Calculated properties

CoPt₂Cu [#47] was studied in DFT-PBEsol, where its density of states within about 0.4 eV of the Fermi level equals 0.947 states/eV per atom, its spin polarisation near the Fermi level equals -48.01 % and its largest spin moment on one atom equals 2.002 μB.
Within DFT-PBEsol, the tetragonal diplatinum silicide (100) surface (9.8-Å-thick slab) is found to have a surface energy of 1.84 J/m2.